Calculated properties

| Compound | Case | Theory | Remark | Result |
|---|---|---|---|---|
| H2O adsorbed on silicon-terminated PtSi(011) (lattice axes b < a < c) with a precoverage of 7.6 O per nm² | simulation cell of 1.58 nm² in the surface plane | rev-vdW-DF2 | the surface itself rearranges; the layer rearranges into a lower form than its reference; the layer has a lower arrangement that the search missed; may include a further rebuilding of the surface | shortest O-Si distance (adsorbate O, surface Si) 1.88 Å; longest O–H bond in the adsorbed species 1.04 Å |
| dmap adsorbed on Ni/Si-terminated NiSi(111) precovered with 13.0 Si per nm² | 1.54 nm² cell, dmap: 1-dimethylamino-2-propoxide | rev-vdW-DF2 | the search may have missed a lower arrangement of the layer | shortest O-Si distance (adsorbate O, surface Si) 1.69 Å; shortest N-Si distance (adsorbate N, surface Si) 2.21 Å; intra-adsorbate C–C bond length 1.53 Å; C–O bond length in the adsorbate 1.42 Å; longest C–N bond in the adsorbed species 1.50 Å |